crystal, space group, system, method, remark, result, measured
niobium diselenide, -, "isolated sheet, +0.75% in-plane biaxial strain", MACE-MPA-0 (machine-learned potential), without LO-TO splitting, highest-frequency Γ mode without LO–TO splitting 288 cm-1, -
rhombohedral IrCo3Si4, R3, -, GGA-PBE, -, computed E_g 0.00 eV, -
1T-HfSe2, P-3m1, -, PBE+D3(BJ), -, lattice parameter a 3.718 angstrom; c lattice constant 6.087 angstrom; crystal density 7.667 g/cm^3; average nearest-neighbor distance ⟨d_NN⟩ 2.670 angstrom; minimum pair distance r_min around Hf sites 2.670 angstrom, "a = 3.75, c = 6.16 Å (X-ray diffraction), density 7.46 g/cm³"
monoclinic K2ClBr, C2/m, shear strain of +6.75% between the [100] and [010] directions, HSE06 hybrid DFT, -, computed E_g 5.82 eV, -
tetragonal indium, I4/mmm, -, WC, -, average DOS within approximately ±0.2 eV of the Fermi level 0.429 states/eV per atom; Fermi velocity averaged over the Fermi surface 15.33 10⁵ m/s, -
zincblende gallium nitride, F-43m, -, GGA-PBEsol, -, m_h* (harmonic average over directions) 0.352 mₑ, "GaN (wurtzite, P63mc): hole mass 0.8 m_e"
KLaFeTaO6, F-43m, -, PW91, doubtful: it includes the strain energy of another functional's geometry, formation energy from the elements -2.49 eV per atom, -
tetragonal SnSi2Ge3, I-4m2, -, MACE-MPA-0 (machine-learned potential), -, bulk modulus B 64 GPa, -
Hf2S, P63/mmc, at 12 GPa, PET-MAD-S 1.6 (machine-learned potential), -, lowest Γ-point phonon frequency excluding acoustic modes (imaginary reported as negative) 77.39 cm-1, -
tetragonal Zr2Ag, I4/mmm, -, AM05, -, formation energy from the elements -0.12 eV per atom, -
trigonal ZnHg2STe2, P3m1, -, Stillinger-Weber (force field), -, lowest Γ-point phonon frequency excluding acoustic modes (imaginary reported as negative) 36.33 cm-1, -
hexagonal In2GaAlO6, P-6m2, uniaxially strained by -3% along [11-20], DFT-LDA, -, ⟨ε_⊥⟩ 1.004 %, -
monoclinic Ag2Cu3PdSn2, Pm, -, MACE-MPA-0 (machine-learned potential), -, polycrystalline shear modulus in the Voigt-Reuss-Hill approximation 23.06 GPa; E_VRH 63.81 GPa, -
cubic NbW, Pm-3m, -, GGA-PBEsol, -, volume 16.5 A^3/atom, -
GeTiO3, -, isolated sheet, PBEsol+U, doubtful, electron band mass 6.94 mₑ, -
cubic tetramanganese nitride, Pm-3m, -, GGA-PBEsol, doubtful, formation energy from the elements -0.28 eV per atom, "formation enthalpy -30.3 kcal/mol (ε, 298.15 K, combustion calorimetry)"